Simulation summary

With PBEsol on HSE06 geometries, we obtain for a Tc-for-Ga substitution in β-Ga2O3 (C2/m, monoclinic) (charge +3, spin 1/2, on the Ga site with 4 O at a mean 1.84 Å, about Cs symmetry, nucleus: Ga with 6 O at 1.90 to 2.23 Å, 3.55 Å from the atom with the most spin, mean of 2 alike) (remark: the isotropic part lacks core polarization) an isotropic ⁶⁹Ga hyperfine coupling a of 42.2 MHz and an axial ⁶⁹Ga hyperfine coupling b (A∥ = a + 2b) of 2.67 MHz.